First-principles data

| compound | space group | method | volume [Å³/atom] |
|---|---|---|---|
| Mn7Ge4 | P63/mmc | r2SCAN | 14.7 |